the reaction H2* → 2 H* on Si-terminated TaSi2(10-12) precovered with 15.7 H per nm², 1.53 nm² cell by rev-vdW-DF2 (remark: the layer has a lower arrangement that the search missed; the surface itself rearranges; counts from the reactant's rearranged layer; the search may have missed a lower arrangement of the layer; DFT didn't follow the whole path) -> d_TS(H–H) of the breaking bond 0.78 Å, magnitude of the TS imaginary frequency with the slab atoms held fixed 485 cm-1, net Bader charge of the adsorbate at the transition state -0.03 e, ZPVE correction to the forward barrier height 0.08 eV
the reaction H2* → 2 H* on Ir(211) precovered with 9.1 H per nm², 1.09 nm² cell by rev-vdW-DF2 (remark: a stray imaginary mode, so a lower structure may lie near; the saddle is mainly another motion than the bond's breaking) -> d_TS(H–H) of the breaking bond 0.77 Å, magnitude of the TS imaginary frequency with the slab atoms held fixed 331 cm-1, net Bader charge of the adsorbate at the transition state 0.03 e, ZPVE correction to the forward barrier height 0.02 eV
reaction H₂* → 2 H* on Al/Sc-terminated Al₃Sc(111) precovered with 8.6 Cl per nm², 1.16 nm² cell by rev-vdW-DF2 -> d_TS(H–H) of the breaking bond 1.15 Å, magnitude of the TS imaginary frequency with the slab atoms held fixed 1203 cm-1, net Bader charge of the adsorbate at the transition state -0.72 e, ZPVE correction to the forward barrier height -0.02 eV
the reaction H2* → 2 H* on Mo(110) precovered with 2.3 (EtCp) per nm², 1.75 nm² cell by rev-vdW-DF2 (remark: the saddle has no imaginary mode on a rigid slab; the saddle is mainly another motion than the bond's breaking) -> d_TS(H–H) of the breaking bond 0.89 Å, net Bader charge of the adsorbate at the transition state -0.18 e, ZPVE correction to the forward barrier height -0.01 eV